Computed values

Compound	Symmetry	System	Theory	Mean outward shift of the defect site's first shell of neighbours [Å]	Largest shift of a host atom [Å]
Ga4Al3P4As3	Cm	neutral P-on-As antisite (next to 2 Al and 2 Ga), 42-atom cell	DFT-HSE06	-0.063	0.063
Cd3SSe2	P3m1	neutral S vacancy (site 1 of 2), 36-atom cell	DFT-r2SCAN	-0.349	0.842